Computed values

tetragonal MgCuZn in I4mm, #107
functional: r2SCAN meta-GGA
density of states within about 0.2 eV of the Fermi energy: 0.233 states/eV per atom
average v_F: 11.88 10⁵ m/s
direction-averaged ω_p: 8.066 eV
intraband plasma energy for polarisation parallel to the basal plane: 8.192 eV
c-axis Drude plasma frequency: 7.810 eV
(ρλ)_avg over directions: 9.831 10⁻¹⁶ Ω m²

Ti4TaV3Mn2 in Amm2, +2% uniaxial strain along [100]
functional: GGA-PBEsol
density of states within about 0.2 eV of the Fermi energy: 1.494 states/eV per atom

MAX-phase Zr2InN, ε_biax = -1.5% in the (0001) plane
functional: HSE06 hybrid DFT
density of states within about 0.2 eV of the Fermi energy: 0.313 states/eV per atom
strain energy: 6.199 meV per atom
average in-plane stress (tensile positive): -4.077 GPa

monoclinic CuAu2 in C2/m, #12
functional: r²SCAN+SOC
density of states within about 0.2 eV of the Fermi energy: 0.276 states/eV per atom